First-principles data

r²SCAN ΔSCF on r²SCAN+rVV10 geometries run on hydroxylated bixbyite In2O3(111) surface with 3.4 bridging OH groups per nm², surface In atom (bonded to 5 O; 1.3 Å below the adsorbate-free surface's top heavy atom) beside the adsorbed product of the step O-H* + ZrCp(NMe2)3 → O-Zr(C5H5)(NMe2)2* + HNMe2, coverage 0.56 per nm² (remark: its lab check passed, but had no case like this; its calibration, in a metal, may not carry over; the product may have lower forms) finished: core-level In 3d5/2 binding energy (from the vacuum level of the adsorbate-free surface, calibrated to one measured line) = 448.44 eV